Simulation summary

formula; symmetry; functional; result
Ca3CdZnAs2S2; R-3m; r²SCAN; r2SCAN high-frequency relative permittivity 7.30
hexagonal Ta3Ga2N2; P-6m2; r²SCAN; net spin moment 0.00 Bohr magnetons per atom
orthorhombic CsSrMnCrN4; Pbcm; PBEsol, for its lowest face; "surface energy 0.11 J/m2; work function 1.13 eV"
orthorhombic Ba8Y4Cu12O25; Cmmm; r²SCAN; "calculated density 6.20 g/cm³; energy relative to the most stable decomposition products 2 meV atom⁻¹; energy of cohesion 5.18 eV per atom; density of states at the Fermi energy 0.19 per eV per atom"